A carbon dopant on a silicon site complexed with a fluorine dopant on an oxygen site in alpha-quartz silicon dioxide (P3_221) (net magnetization 1 μB (q = 0), 0 μB (q = -1), metastable geometry for q = -1) was studied in HISS (remark: it has rearranged away from the named sites), where its ΔQ in the one-dimensional configuration coordinate diagram (0/-1) equals 2.38 amu^½ Å and its maximum displacement of any atom between the q = 0 and q = -1 geometries equals 0.27 angstrom.

Within DD-r²SCAN, an antimony dopant on a gallium site in zinc blende gallium(III) arsenide (F-43m) (overall spin moment 0 μB when the defect charge is +2, 1 μB when it is +1) is found to have a ΔQ in the one-dimensional configuration coordinate diagram (+2/+1) of 2.03 amu^½ Å and a maximum displacement of any atom between the q = +2 and q = +1 geometries of 0.10 angstrom.